Formula  Symmetry  System  Method  Result
Pd1 Sb1 Zr1  Pnma  (001) face, 15.8 Å thick film  mBEEF  DOS within ~0.2 eV of E_F 0.540 states/eV per atom
Nb3PdS6  R-3  (11-20) surface, 8.7 Å film  HSE06  DOS within ~0.2 eV of E_F 0.282 states/eV per atom
As1 Ta1  P6₃/mmc  (101̄0) face, 8.7 Å thick film  HSE06  DOS within ~0.2 eV of E_F 0.488 states/eV per atom
Ni2 Si1  P4/nmm  (100) face, 8.5 Å thick film  PBEsol  DOS within ~0.2 eV of E_F 0.384 states/eV per atom
Ge2 Ir1  Fm3̄m  (110) face, 8.4 Å thick film  r²SCAN+SOC  DOS within ~0.2 eV of E_F 0.523 states/eV per atom
Ag1 Cu1 W1  -  thin (100)-oriented layer, ca. 11 Å thick, outermost silver exchanged for nickel  HSE06  DOS within ~0.2 eV of E_F 0.401 states/eV per atom
NbW2S4Te2  Cm  -  r2SCAN  DOS within ~0.2 eV of E_F 0.348 states/eV per atom
Y2PdAuAl4  Amm2  (010) surface, 6.5 Å film  WC  DOS within ~0.2 eV of E_F 0.760 states/eV per atom
La2 Pd2 Pt1  Immm  (010) face, 13.3 Å thick film  PBEsol  DOS within ~0.2 eV of E_F 0.757 states/eV per atom
B1 Mo4 Si1  P4/mcc  (101) face, 3.7 Å thick film  r²SCAN+SOC  DOS within ~0.2 eV of E_F 0.554 states/eV per atom
Ru2AgCu3  Amm2  -  PBEsol  DOS within ~0.2 eV of E_F 1.152 states/eV per atom; G_Hill 52.11 GPa; polycrystalline Young's modulus (Hill) 143.7 GPa; ν_VRH 0.379; v_L (polycrystal) 5.043 km/s; v_t (polycrystal) 2.224 km/s
Ga1 Ge1 N2 Ti4  P6̄m2  (112̄0) face, 7.5 Å thick film  HSE06  DOS within ~0.2 eV of E_F 0.361 states/eV per atom
Fe2 Pd3 Pt4  C2/m  -  EV93  DOS within ~0.2 eV of E_F 0.849 states/eV per atom; spin polarisation in the vicinity of the Fermi level -31.79 %; maximum atom-resolved spin moment 3.245 μB
Ru3CuAl6  Amm2  -  TM  DOS within ~0.2 eV of E_F 0.348 states/eV per atom
Ti2Ag  I4/mmm  (100) surface, 7.3 Å film  r2SCAN  DOS within ~0.2 eV of E_F 1.208 states/eV per atom
MgY6Ru5  Immm  (001) surface, 7.2 Å film  r2SCAN  DOS within ~0.2 eV of E_F 0.930 states/eV per atom
AuCu  R-3m  (11-20) surface, 12.7 Å film  BLYP  DOS within ~0.2 eV of E_F 0.311 states/eV per atom
Si2 Ta1 Ti1  -  thin (112̄0)-oriented layer, t_film ≈ 7 Å, surface ∥ parent {110}_cubic  PBEsol  DOS within ~0.2 eV of E_F 0.769 states/eV per atom
HT-TiPtGe  Pnma  (010) surface, 3.9 Å film  r2SCAN  DOS within ~0.2 eV of E_F 0.915 states/eV per atom
ZrTiAs2  P63mc  (11-20) surface, 7.4 Å film  PBEsol  DOS within ~0.2 eV of E_F 0.709 states/eV per atom
W2Fe3P  P63/mmc  (10-10) surface, 8.2 Å film  r2SCAN  DOS within ~0.2 eV of E_F 0.616 states/eV per atom; spin polarisation in the vicinity of the Fermi level -27.09 %; maximum atom-resolved spin moment 2.925 μB
CaHfIr  P4/nmm  (100) surface, 9.0 Å film  HSE06  DOS within ~0.2 eV of E_F 0.602 states/eV per atom
Nb1 Rh1  Pmma  (100) face, 6.8 Å thick film  LDA  DOS within ~0.2 eV of E_F 1.210 states/eV per atom
Co2 Ir1 W1  Cmcm  (010) face, 8.9 Å thick film  r²SCAN+rVV10  DOS within ~0.2 eV of E_F 0.610 states/eV per atom; spin polarisation in the vicinity of the Fermi level -5.53 %; maximum atom-resolved spin moment 1.298 μB